First-principles data

According to r2SCAN+D3(BJ), Al2SiO5 (Cmcm, No. 63) (remark: without LO-TO splitting) has a highest Γ-point phonon frequency of 1015 cm-1.